{"compound": "orthorhombic Fe₃N₂ (001) surface", "space_group": "Pnma", "system": "11.0 Å thin film", "method": "SevenNet-l3i5 (machine-learned potential)", "γ_surf [J/m2]": 1.36}
{"compound": "YSc4N5", "space_group": "I4/m", "system": "(100) surface, 14.4 Å film", "method": "HSE06 hybrid DFT", "calculated minimum vertical band gap [eV]": 1.655}